Simulation summary

| compound | space group | functional | result |
|---|---|---|---|
| Sc₃SnB | No. 221 | r2SCAN | current spin polarization (I_maj − I_min)/(I_maj + I_min) 0.00 %; minimum plasma frequency over all directions 1.53 eV; highest Drude plasma frequency along any direction 1.53 eV; electron mean free path–resistivity product λρ_0 60.3 10⁻¹⁶ Ω m²; product of bulk resistivity and mean free path along the most favourable axis 60.3 10⁻¹⁶ Ω m²; resistivity × electron MFP, worst axis 60.3 10⁻¹⁶ Ω m² |
| Hf₇TiO₁₆ | No. 1 | r2SCAN | formation energy per atom -3.70 eV per atom |
| YPdGa₂ | No. 63 | r2SCAN | shear elastic modulus 56 GPa; E 143 GPa |
| Cd₅SeS₄ | No. 160 | strained cells' stresses (r²SCAN+rVV10) | longitudinal modulus used as AMSET input 82 GPa |